DFT results

Within RPBE//r2SCAN+rVV10, the reaction 1/2 Br2(g) → Br(surface) on clean p(2×2)-reconstructed Si(100) surface with asymmetric (buckled) dimers after uptake of 8.5 Br atoms/nm² (1.18 nm² surface cell) (remark: r2SCAN+rVV10 missed its lab check on metals; a rebuilt layer, which a real surface needn't reach) is found to have an average reaction energy from zero to this coverage of -1.47 eV and an interval-averaged reaction energy (coverage from 6.8/nm² to the current coverage) of 0.31 eV. The reaction N(g) → N(surface) on initially bare Cu(100), after adsorbing 3.9 N per nm² (1.01 nm² cell) was studied in RPBE//r2SCAN+rVV10 (remark: r2SCAN+rVV10 missed its lab check), where its average reaction energy from zero to this coverage equals -4.21 eV. The reaction N(surface) + 3 HF(g) → 3 F(surface) + NH3(g) on reconstructed clean β-Si3N4(0001) surface after replacement of 2.0 N atoms per nm² with 3 F each (1.50 nm² surface cell) was studied in RPBE//r2SCAN+rVV10 (remark: not checked against measurements; a rebuilt layer, which a real surface needn't reach; its edge-sharing tetrahedra may be unusually reactive), where its average reaction energy from zero to this coverage equals -8.09 eV and its interval-averaged reaction energy (coverage from 1.3/nm² to the current coverage) equals -8.85 eV. The reaction H(surface) + HF(g) → F(surface) + H2(g) on Si0.5Ge0.5(100)-(2×1), with one H on each dimer atom, after replacing 4.9 H per nm² by F (1.23 nm² cell) was studied in RPA@PBEsol//r2SCAN+rVV10 (remark: r2SCAN+rVV10 missed its lab check on metals; a rebuilt layer, which a real surface needn't reach; one random arrangement of the alloy), where its average reaction energy from zero to this coverage equals -0.79 eV. Within RPBE//r2SCAN+rVV10, the reaction O(surface) + 1/2 S2(g) → S(surface) + 1/2 O2(g) on rearranged form of bare monoclinic HfO2(001), after replacing 11.4 O per nm² by S (1.05 nm² surface cell) (remark: not checked against measurements; a rebuilt layer, which a real surface needn't reach) is found to have an average reaction energy from zero to this coverage of 2.10 eV. The reaction 1/2 I2(g) → I(surface) on initially bare Al(111), after adsorbing 3.6 I per nm² (0.83 nm² cell) was studied in rev-vdW-DF2//r2SCAN+rVV10 (remark: r2SCAN+rVV10 missed its lab check), where its average reaction energy from zero to this coverage equals -1.40 eV and its interval-averaged reaction energy (coverage from 1.2/nm² to the current coverage) equals -1.41 eV.